{"compound": "bare (0001) face of ruthenium", "system": "reaction Ru(tmm)(CO)3 → C7H5O3Ru* + H* (by C-H scission; Ru(tmm)(CO)3 = tricarbonyl(trimethylenemethane)ruthenium) at a full inhibitor layer of acetone (bound by acetone → C3H5O* + ½ H2; 4.4 per nm²), A = 1.57 nm², P = 10 Pa", "method": "transition-state theory on rev-vdW-DF2//r²SCAN+rVV10", "remark": "not checked against measurements; an unconfirmed saddle; the inhibitors move aside, over an unknown barrier; with estimated vibrations", "log10 of the first-order rate constant for reaction of the adsorbed species, in s⁻¹, at 250 °C": -0.3}